First-principles data

With PBEsol, from the optical spectrum, we obtain for Sc2SCl2 in P-3m1 (wavelength: 633, thickness: 10) a plasma energy of the free electrons of 3.37 eV.
With PBE, from the optical spectrum, we obtain for ScMgIn4 in P4/mmm (wavelength: 300, thickness: 10) a plasma energy of the free electrons of 5.44 eV.
With r2SCAN, from the optical spectrum, we obtain for Pt3CaB2 in P6/mmm a plasma energy of the free electrons of 5.51 eV.
With r2SCAN, from the optical spectrum, we obtain for SnCu4Sc in F-43m a plasma energy of the free electrons of 4.02 eV.
Calculations on AlSrSi3 in I4mm (wavelength: 300, thickness: 10) with PBEsol, from the optical spectrum yield a plasma energy of the free electrons of 6.50 eV.
With r2SCAN, from the optical spectrum, we obtain for SnLi3 in R-3m a plasma energy of the free electrons of 4.75 eV.
With r2SCAN+rVV10, from the optical spectrum, we obtain for ThTe2Se in Cmcm a plasma energy of the free electrons of 5.28 eV.
With r2SCAN, from the optical spectrum, we obtain for ThAl3C in Cmcm a plasma energy of the free electrons of 4.84 eV.